DFT results

formula & system & method & remark & decimal log of the ratio of uptake rates on oxidized Cu and on SiO$_2$ at 250 °C & decimal log of the ratio of uptake rates on oxidized Cu and on SiO$_2$ at 400 °C & decimal log of the ratio of uptake rates on oxidized Cu and on SiO$_2$ at 550 °C \\
\hline
Cu with native oxide, represented by Cu$_2$O(100) bearing 5.6 bridging OH/nm², compared to a-SiO$_2$ bearing 4.1 OH/nm² & initial uptake of MoCl5 after the inhibitor trimethoxy(propyl)silane (100 Pa; a full layer wherever it stays), partial pressure of the precursor: 10 Pa & transition-state theory on r2SCAN+rVV10 (no better than guessing on published processes) & this method missed its lab check on sticking probabilities; first steps on ideal surfaces, not a film's selectivity; one patch of a glass that a learned potential made; the slab has a lower form; this approach missed its lab check on selectivity; uptake on SiO2 may be too low; uptake on oxidised Cu may be too high & 1.0 & 1.8 & 2.2 \\